| Formula | Symmetry | Case | Method | Remark | Result |
|---|---|---|---|---|---|
| a-SiO2 (4.1 OH/nm²) | - | Zr atom (in C2H6NZr; bonded to N, and to 4 O of the surface) of the adsorbed product of the step O-H* + (O)2Zr(NMe2)2* → (O)3Zr(NMe2)* + HNMe2 (earlier: Zr(NMe2)4 binds at O-H and loses NMe2 as HNMe2, then the grafted group loses NMe2 as HNMe2 to another O-H), coverage 0.69 per nm² | r2SCAN on r2SCAN+rVV10 geometries | one small patch, and a learned potential made the glass; the surface is metastable, as it has a lower form; the product may have lower forms | ground-state Bader charge of Zr 2.56 e; atoms-in-molecules (AIM) charge on Zr with the core vacancy present and its charge counted 2.57 e; Bader electrons gained by the adsorbate upon core-hole creation (overestimates the charge transfer) 0.57 |
| amorphous indium gallium oxide with an atomic In:Ga ratio of 1:5 | - | Ga atom (neighbours O at 1.81, 1.84, 1.85 and 1.88 Å; nearest metal Ga at 2.99 Å; 2.52 Å from the defect) at interstitial H (charge +1; as a hydroxyl; nearest metals Ga at 2.3 Å, Ga at 2.5 Å, Ga at 2.7 Å, In at 2.9 Å and In at 3.1 Å) | r2SCAN ΔSCF | not checked against measurements; a learned potential made the glass; without the cell's charged background, about 0.2 eV higher per unit of positive charge | core-electron binding energy shift ΔCEBE of Ga 2p from the Ga mean in the defect-free film -0.03 eV |
| amorphous InGaZnO4 (cooled at 270 K/ps) | - | O atom (neighbours Zn at 2.01 Å (which has 4 O), Zn at 2.03 Å (4 O), Zn at 2.03 Å (4 O), In at 2.06 Å (5 O)), defect-free, quenched sample 5, 1 eV broadening, energy scale calibrated to ZnO's measured peak | r2SCAN with a full core hole | not checked against measurements; a learned potential made the glass | O K-edge XANES peak height (absolute cross section, peak 1 of 4) 0.92 Mb; O K-edge absorption cross section at the 2nd of 4 peaks 0.88 Mb; oxygen K-edge X-ray absorption cross section at peak 3 of 4 0.85 Mb; O K-edge XAS peak cross-section (peak 4 of 4) 0.39 Mb |
| ordered Hf0.5Zr0.5O2 | Pc | pair made of substitutional aluminum on the hafnium site and substitutional tungsten on the hafnium site, polar orthorhombic phase, Hf and Zr in alternate (001) planes, charge -1, spin 1, about C1 symmetry, nucleus: O with 1 W at 2.06 Å, 1 Hf at 2.13 Å and 1 Zr at 2.14 Å, 2.06 Å from the atom with the most spin | HSE06 | - | ¹⁷O HFC principal value A_ii (lowest in magnitude) -0.43 MHz; intermediate-magnitude principal value of the ¹⁷O hyperfine tensor 0.56 MHz; ¹⁷O principal hyperfine coupling constant (largest in magnitude) 7.29 MHz; core contribution to the ¹⁷O Fermi contact term 1.78 MHz |
| polar orthorhombic (Pca21) Hf0.75Zr0.25O2 with Ca on 3.12% of the cation sites and compensating vacancies on 1.56% of the O sites | - | stress-free, one quasi-random Hf23Zr8CaO63 cell, single domain, axis 1 the long one and 3 along the polarization as counted from fluorite | r2SCAN+rVV10 | not checked against measurements | piezoelectric charge coefficient (d33) -2.1 pm/V; piezoelectric charge coefficient (d31) -1.7 pm/V; piezoelectric charge coefficient (d32) -2.5 pm/V; piezoelectric charge coefficient (d15) -2.2 pm/V; piezoelectric charge coefficient (d24) 6.7 pm/V; clamped-film piezoelectric coefficient d33,f along c -3.49 pm/V |
| gas-phase abstraction from the antimony complex Sb(N(CH3)2)3 by CH3, yielding Sb(CH3NCH2)(N(CH3)2)2 and CH4 | - | - | ωB97M-V//ωB97X-D3(BJ) | - | ΔH of reaction at 298 K -64.2 kJ/mol; reaction free energy ΔG at 100 °C and 1 bar -66.3 kJ/mol; reaction free energy ΔG at 200 °C and 1 bar -66.8 kJ/mol; reaction free energy ΔG at 300 °C and 1 bar -67.3 kJ/mol; reaction free energy ΔG at 400 °C and 1 bar -67.7 kJ/mol |
| bare rutile-phase SnO2 (110) substrate | - | Hf atom (in C9H17HfN2; bonded to 2 N and 5 C, and to O of the surface) of reacted HfCp(NMe2)3 (split into C9H17HfN2 (on O) and C2H6N (on Sn)), coverage 0.78 per nm² | r2SCAN ΔSCF on r2SCAN+rVV10 geometries | its lab check passed, but had no case like this; its calibration, in a metal, may not carry over; other products may be lower; less sure for a transition metal in a compound | BE(Hf 4f7/2) relative to E_vac of the surface prior to adsorption (single-line experimental calibration) 22.15 eV |
| reaction Cu(cyclo[CCHCHCHCH])(P(CH3)3)* → Cu(P(CH3)3)* + cyclo[CCHCHCHCH]* on Al/Cu-terminated η2-CuAl(001) (axes b < c < a) | - | - | harmonic transition-state theory on rev-vdW-DF2 | this method missed its lab check on barriers | log10(k_1/s⁻¹), forward step, T = 200 °C 5.5; log10(k_1/s⁻¹), forward step, T = 300 °C 6.8; log10(k_1/s⁻¹), forward step, T = 400 °C 7.7; log10 of the reverse rate constant in s⁻¹ at 300 °C, per site at unit coverages 4.7 |
| oxidation of the Si-H bond of SiH3-H by H2O2 in aqueous NH3 | - | 3 further explicit waters, etchant at 1 mol/L, its parts already together, multistep oxidation | r2SCAN-D4/SMD//B3LYP-D4 | this method missed its lab check | ΔG of the reactant complex vs. separated reactants (25 °C) 25.3 kJ/mol; relative Gibbs energy of TS1 (Si-O formation, 25 °C, separated reactants taken as zero) 53.3 kJ/mol; relative Gibbs energy of the intermediate adduct (25 °C, separated reactants taken as zero) 48.8 kJ/mol; G(TS2) − G(separated reactants) for H–O bond making, Si–H and O–O bond breaking and H transfer at 25 °C 65.0 kJ/mol; product-complex free energy at 25 °C, referenced to the free reactants -398.5 kJ/mol |
| fluorinated MgO(111), with 13.1 bridging F per nm², after adsorbing 6.6 HF per nm² | - | 0.92 nm² cell | HSE06//r2SCAN+rVV10 | a rebuilt layer, which a real surface needn't reach | modification-induced vacuum level shift, measured against the potential deep inside the slab -0.40 eV |
| SiO2/4H-SiC structure (polar faces) after nitridation | - | Si atom (bonded to 3 O at 1.60 to 1.62 Å and 1 N at 1.86 Å; 2.4 Å from the defect's centre; 2.6 Å into the amorphous SiO2 from the interface at the Si face (0001) of 4H-SiC) at interstitial H (charge +1; 1.4 Å into the amorphous SiO2 from the interface at the Si face (0001) of 4H-SiC) in a stack | HSE06 ΔSCF | atoms' shifts narrowly missed their lab check; one small model of the interface; the frozen core made Si's shifts 12% too large in test molecules; includes this model's interface dipole | ΔBE(Si 2p) vs. the interior average of defect-free 4H-SiC 3.36 eV |
| a-InGaZnO (In:Ga:Zn = 1:3:6) | - | O atom (bonded to 1 In, 1 Ga and 1 Zn at 1.79 to 2.10 Å), defect-free, quenched sample 7 | r2SCAN with semicore states | such values missed their lab check; a learned potential made the glass | ¹⁷O C_Q 4.91 MHz |
| adsorbate-free cubic-phase TaN(100) with structural distortion | - | C atom (bonded to 3 H and N; one of 6 alike) of intact adsorbed ZrCp(NMe2)3, coverage 0.65 per nm² | PBEsol ΔSCF on r2SCAN+rVV10 geometries | not checked against measurements; the thin slab distorts; the surface is metastable, as it has a lower form; the slab is probably too thin, so it may be 0.4 eV off | C 1s XPS chemical shift vs. C bonded to 3 H and N in gas-phase CpZr[N(CH3)2]3 (adsorbate-free surface work function added) -1.39 eV |
| gas-phase conversion of Mo(N(CH3)2)4 to Mo(N(CH3)2)3(SiHCl2) by SiH2Cl2 with elimination of HN(CH3)2 | - | - | ωB97X-D3(BJ) | - | new Mo–Si bond length in the first product 2.44 Å; Mayer's bond order for the new molybdenum-silicon bond in the first-listed product 1.04; partial atomic charge (Hirshfeld) on Mo in product 1 0.51 e; interatomic distance R(H-N) of the newly created bond in the second product 1.01 Å; Mayer bond order (MBO) of the newly formed H–N bond in the second product 0.98 |
| tetragonal P42/nmc Hf0.5Zr0.5O2 co-doped with Sc on 3.12% of cation sites and F on 1.56% of anion sites | - | stress-free, one quasi-random Zr16Hf15ScO63F cell | r2SCAN+rVV10 | - | mean net Bader charge of Sc 2.14 e; mean net Bader charge of Hf 2.74 e; mean net Bader charge of Zr 2.70 e; mean net Bader charge of O -1.36 e; mean net Bader charge of F -0.82 e |
| Cl-terminated Si(100)-(2×1), one Cl per dimer atom | - | etch step Cl(g) → Cl (on its neighbour Si), with none of the surface's bonds parted (the first reaction of Cl• near the C-Si back bond of (*Si)2(*SiCl)CCl; C in place of the reacting Si atom), 1.18 nm² cell | HSE06-D3(BJ)//r2SCAN+rVV10 | this method missed its lab check on barriers; a structure isn't fully relaxed; another bond may react more easily; its electronic state is in doubt; semilocal DFT tends to lower or remove radicals' barriers; the etchant has already bound at the start; the saddle may be that of another motion | energy barrier from the start of the reaction path 0.29 eV |
| monoclinic ZrO2 | - | pair made of substitutional fluorine on the oxygen site and substitutional yttrium on the zirconium site, in its lowest form at each charge | HSEsol | not checked against measurements | relaxation volume ΔV_rel of the 0 charge state 6.3 Å3; rate of change of formation energy with (001) in-plane biaxial tensile strain at charge 0 -96 meV/%; ∂E_form/∂ε for [100] uniaxial loading with free lateral relaxation, tensile strain positive, charge 0 -41 meV/% |
| first intermediate in the aqueous cleavage of the Zr-O bond of ZrF3-OSi(OH)3 (a cluster model of a silicate of Zr) by HF2⁻ | - | 3 further explicit waters, etchant at 1 mol/L, a path on which the metal first binds the new group; at this point: with the bond whole and a new group other than water on the metal | B3LYP-D4/C-PCM | - | Zr–O distance to the leaving group 2.031 Å |
| barium-doped Hf0.5Zr0.5O2 in the polar Pca2_1 phase, Ba on 6.25% of cation sites with compensating V_O on 3.12% of O sites | - | (001) film at -2% biaxial strain, one quasi-random Hf15Zr15Ba2O62 cell, lowest unconstrained path found for polarization reversal in 32 formula units | PBEsol | not checked against measurements; the path passes a structure below both polar states | polarization reversal barrier 11.3 meV per formula unit |
| interstitial H in amorphous In-La oxide (In:La = 5:1) | - | mean over sites | HSE06 (relaxed in HSE06) + transition-state theory with r2SCAN prefactors | a learned potential made the glass; not checked against measurements | order of magnitude (log10) of the per-second rate at which the proton moves to another O by its lowest-barrier hop at 100 °C, charge state +1 4.9; order of magnitude (log10) of the per-second rate at which the proton moves to another O by its lowest-barrier hop at 250 °C, charge state +1 7.2; order of magnitude (log10) of the per-second rate at which the proton moves to another O by its lowest-barrier hop at 400 °C, charge state +1 8.5 |
| fifth intermediate in the aqueous cleavage of the Si-N bond of Si(SiH3)2(NH2)-NHSiH3 (a cluster model of silicon-rich nitride) by water (helped by H3PO4) | - | 3 further explicit waters, etchant at 1 mol/L, associative path; at this point: adduct | ωB97M-V/SMD//B3LYP-D4 | - | Wiberg bond order between the central Si and the leaving N 0.33; IAO partial charge of the central Si 0.93 e; IAO charge on the leaving N -0.95 e; Si-O Wiberg bond order (new bond) 0.75 |
| SiH3CH3* → SiH2CH3* + H* on Ni/Si-terminated NiSi(111) with 0.6 iPr-dad per nm² | - | 1.54 nm² cell, iPr-dad: 1,4-diisopropyl-1,4-diazabutadiene | RPBE//rev-vdW-DF2 | the saddle is mainly another motion than the bond's breaking | reverse activation barrier from the separately adsorbed products 1.43 eV; E_a,app (from the gas-phase reactant) 0.52 eV |
| interstitial H in amorphous In-Sn-Zn oxide (In:Sn:Zn = 4:1:1) | - | Fermi level at the conduction band minimum, against ½H2 | HSE06 | a learned potential made the glass; the activation energy is too high, to judge by measurements on In-Ga-Zn oxides | sample-to-sample standard deviation of the sum of the lowest formation energy and the long-range migration barrier, charge state +1 0.13 eV |
| V_N–O complex near the Al2O3/GaN(0001) interface | - | 4.1 Å into the GaN from interface 1, the Ga face, (0001), of GaN against Al2O3 | HISS | one site in one model; not checked against measurements | O binding energy at fixed charge state q = +1 (free-atom reference, positive = bound) 8.16 eV; energy released on binding a free O atom when E_F lies at the top of the GaN valence band 6.37 eV; O binding energy relative to the gas-phase atom (positive when bound, E_F midway between the VBM and CBM of GaN) 8.16 eV; BE w.r.t. free O atom (positive = bound, E_F at GaN CB edge) 7.08 eV |